First-principles data

wurtzite gallium mononitride, Ru_i defect, minimum-energy configuration at every charge state / DD-r2SCAN (remark: not checked against measurements) / relaxation volume at charge +2, Fermi level at the top of the valence band: 13.2 Å³ / Ω_rel for q = +2 with EF at the conduction-band minimum: 25.3 Å³ / ∂E^f/∂ε_biax, (001) plane, tensile ε > 0, q = +2, EF = VBM: -400 meV/% / formation energy change per unit tensile strain under [100] uniaxial stress, q = +2, EF at the valence band maximum: -135 meV/%
C–Te pair (neutral atoms, isolated), lowest electronic state found, unrestricted calculation / scalar-relativistic LDA (remark: unlike r2SCAN's) / net number of unpaired electrons at 1 Å: 0.00